Simulation summary

Cu8Se (copper selenide) (I4/mmm), (100)-oriented surface, 7.8 Å film by DFT (LDA) (remark: doubtful) → density of states within about 0.2 eV of the Fermi level 0.284 states/eV per atom
CsTlTe (cesium thallium telluride) (P3m1), (11-20)-oriented surface, 9.9 Å film by DFT-PBEsol → computed band gap 1.5 eV
TiTaSi (titanium tantalum silicide) (P4/nmm) by DFT-PBEsol (remark: without LO-TO splitting) → highest zone-center phonon frequency 429 cm-1
GaIn5P5Sb (Pmm2), neutral phosphorus vacancy (V_{P}) (site 4 of 5), 24-atom cell by MS1 (remark: doubtful) → net spin moment of the cell 0.481 μB, largest spin moment on one atom 0.064 μB
Rb2In2As2O (C2/m) by DFT-PBEsol → shear modulus (Hill average) 17.59 GPa, Young's modulus (Hill average) 43.58 GPa, Poisson's ratio (Hill average) 0.239, longitudinal speed of sound in a polycrystal 3.217 km/s, transverse speed of sound in a polycrystal 1.884 km/s
ordered GaTe0.5Se0.375S0.125 (P1) by rVV10 → lattice constant a 3.997 Å, lattice constant b 6.889 Å, lattice constant c 16.99 Å
BaSrNiSbO6 (F-43m) by PET-OMAD-S (machine-learned potential) → shear modulus (Hill average) 85.05 GPa, Young's modulus (Hill average) 214.5 GPa, highest zone-centre vibration of the computed cell 627.1 cm⁻¹, Poisson's ratio (Hill average) 0.261, longitudinal speed of sound in a polycrystal 6.264 km/s, transverse speed of sound in a polycrystal 3.562 km/s
V3C (vanadium carbide) (Pnma), (010)-oriented surface, 6.5 Å film by DFT-HSE06 → computed band gap 0.0 eV
Co2HfSi2 (cobalt hafnium silicide) (I4/mmm) by DFT-HSE06 → density of states within about 0.4 eV of the Fermi level 0.286 states/eV per atom
Ga5InP2As4 (Pmm2), neutral antisite gallium on the arsenic sublattice (Ga_{As}) (site 3 of 4), 24-atom cell, from the pure elements by DFT-r2SCAN → formation energy 1.8 eV
AuSnSb (P3m1), neutral Sn-on-Sb antisite, 27-atom cell, from the pure elements by DFT-r2SCAN → formation energy -0.1 eV
calcium selenate (CaSeO4) (Cmce), sulfur-for-oxygen substitution (S_{O}) (site 1 of 3), 1 in 16 by optB86b-vdW → computed widest gap near the Fermi level 2.850 eV, computed gap between filled and empty levels 2.850 eV
Ta3AlC2 (tantalum aluminum carbide) (P6_3/mmc), cadmium-for-tantalum substitution (Cd_{Ta}) (3-fold site), 1 in 24 by DFT-PBEsol → density of states within about 0.4 eV of the Fermi level 0.248 states/eV per atom
Lu3TlC (lutetium thallium carbide) (Pm-3m), silicon-for-carbon substitution (Si_{C}), 1 in 8 by PET-OMAD-S (machine-learned potential) → substitution energy 1.9 eV
intermetallic MgTiNi4 (F-43m) by optB88-vdW → density of states within about 0.4 eV of the Fermi level 0.837 states/eV per atom
intermetallic Rh4Co (10-11) (R-3m), 6.9 Å film by DFT-PBEsol → work function 4.9 eV
SrPtAs (strontium platinum arsenide) (P-6m2), (11-20)-oriented surface, 8.5 Å film by DFT-r2SCAN → density of states within about 0.2 eV of the Fermi level 0.692 states/eV per atom
Zr6C5 (zirconium carbide) (C2/m), (110)-oriented surface, 4.7 Å film by DFT-HSE06 (remark: doubtful: it includes the strain energy of another functional's geometry) → surface energy 2.7 J/m2
UCoP2 (uranium cobalt phosphide) (P4/nmm), (100)-oriented surface, 7.3 Å film by PBEsol+SOC (remark: doubtful) → surface energy 1.7 J/m2
HfTa2Nb3N6 (hafnium tantalum niobium nitride) (P-6m2), zirconium-for-tantalum substitution (Zr_{Ta}), 1 in 8 by N12 (remark: doubtful: it includes the strain energy of another functional's geometry) → substitution energy -1.1 eV
intermetallic Nb5AlSn2 (101) (I4/mcm), 11.6 Å film by DFT-r2SCAN → work function 4.1 eV
SrPb2F6 (strontium lead fluoride) (Immm), neutral fluorine vacancy (V_{F}) (10-fold site), 36-atom cell by DFT-PBEsol → net spin moment of the cell 1 μB, largest spin moment on one atom 0.089 μB
ordered Si0.5Sn0.5 (100) (Pmna), 4.2 Å film, hydrogen-capped by HSEsol+SOC (remark: doubtful: this k-mesh is coarse for a metal) → electron affinity 3.1 eV
NiSnSb (nickel tin antimonide) (R-3m), bismuth-for-antimony substitution (Bi_{Sb}), 1 in 8 by SOGGA → substitution energy 0.2 eV